DFT (r2SCAN) run on Ti2CGe MAX phase (space group P63/mmc), Si substituting for C, 25% Si finished: density of states within about 0.4 eV of the Fermi energy = 0.509 states/eV per atom
DFT (PBE) run on yttrium iron silicide (YFe2Si2) (space group I4/mmm), Pt_Fe center, on 1 of 10 sublattice sites finished: density of states within about 0.4 eV of the Fermi energy = 0.723 states/eV per atom